* glassy LaAlO₃, reaction La-O + NH3 → La-NH2 + H-O of one molecule with one La-O bond, at one 2.28 Å bond picked for a low transition state, with the attacked La bonded to 6 O, and the leaving O to 3 La at angles of 103° and 114° to the bond: r²SCAN+rVV10 (remark: this method missed its lab check on reaction energies; a learned potential made the glass; other bonds change too; the search is unsure in glasses with a metal; the attacked bond doesn't fully break) reaction energy (from the free gas and the empty glass, negative if favourable) -0.49 eV